Within HSE06, Cs2NaAlF6 (space group #225) (on the lattice of Cs2NaFeF6) is found to have a calculated smallest direct gap of 9.606 eV. 14H-silicon carbide was studied in PBE, where its calculated smallest direct gap equals 2.911 eV. Experiment gives SiC (3C, F-43m) a smallest direct gap of 6.0 eV (298 K). Within PBEsol, Hf2PtNiSn2 (space group #160) is found to have a calculated smallest direct gap of 1.114 eV. Within PBEsol, TlCl (space group Pm-3m) (on the lattice of TlBr) is found to have a calculated smallest direct gap of 2.081 eV. When unstrained TlCl (Pm-3m) is measured, the smallest direct gap is 3.42 eV. HfZr2TiO8 (space group #21) (+1.6% uniaxial strain along [001]) was studied in PBEsol0, where its calculated smallest direct gap equals 5.258 eV. Na2LiAlH6 (space group #225) (+2% uniaxial strain along [110]) was studied in GW (G0W0@PBE), where its calculated smallest direct gap equals 4.982 eV. CdZnGa4O8 (space group #216) was studied in PBEsol, where its calculated smallest direct gap equals 2.018 eV. KSnAs (space group P63mc) was studied in GW (G0W0@PBE), where its calculated smallest direct gap equals 0.882 eV. PZT 50/50 (space group #99) (-3% uniaxial strain along [001], other dimensions held) was studied in PBEsol, where its calculated smallest direct gap equals 2.742 eV. Ga3PAs2 (space group #156) was studied in LDA, where its calculated smallest direct gap equals 0.877 eV. Within HSE06@PBE, Cd2Zn2S3Se (space group #156) (+1.5% uniaxial strain along [0001], other dimensions held) is found to have a calculated smallest direct gap of 2.089 eV. CaSnO3 (space group R-3) (at 6 GPa) was studied in PBE, where its calculated smallest direct gap equals 3.690 eV. rutile tin dioxide (space group #136) (+3% uniaxial strain along [001]) was studied in PBE0@PBE, where its calculated smallest direct gap equals 3.261 eV. When SnO2 (P42/mnm) is measured, the band gap is 3.6 eV (n-type). SnSiGe2 (space group P-4m2) (+2.4% uniaxial strain along [001]) was studied in r2SCAN, where its calculated smallest direct gap equals 0.246 eV. ordered Cd0.25Mg0.75O (space group #8) (+5.4% shear strain between [010] and [001]) was studied in PBE0@PBE, where its calculated smallest direct gap equals 3.937 eV. LaCuPCl (space group #160) was studied in PBEsol0, where its calculated smallest direct gap equals 3.650 eV.